Computed values

Q: What does DFT-HSE06 give for YScNb2Ge2 (#99)?
A: The ΔHf is -0.74 eV/atom.

Q: What does DFT-PBEsol give for AlGa3AsSb3 (Pmm2)?
A: The ΔHf is -0.16 eV/atom.

Q: What does DFT-HSE06 give for ordered Mg0.4Cd0.6S0.2Te0.8 (#160)?
A: The ΔHf is -0.81 eV/atom.

Q: What does DFT-HSE06 give for BaHfS3 (#167)?
A: The ΔHf is -2.04 eV/atom.

Q: What does vdW-DF3-opt2 give for Zr3S4Te2 (#156)?
A: The ΔHf is -1.45 eV/atom.

Task: estimate the optB88-vdW result for Pd5AgS (#123).
Answer: ΔHf -0.13 eV/atom

Task: estimate the DFT-HSE06 result for Rb5AgO2Te (#123).
Answer: ΔHf -0.97 eV/atom

Task: estimate the r2SCAN+SOC result for HfTiC2 (Pmmn).
Answer: ΔHf -1.04 eV/atom

Q: What does SCAN+rVV10 give for MgTiIrGa (#216)?
A: The ΔHf is -0.74 eV/atom.

Q: What does DFT-PBEsol give for AgHgSbO4 (I-4)?
A: The ΔHf is -0.62 eV/atom.

Q: What does vdW-DF-C09 give for CsBiS2 (#166)?
A: The ΔHf is -1.06 eV/atom.

Task: estimate the DFT (LDA) result for KSr2O6I (R-3).
Answer: ΔHf -2.09 eV/atom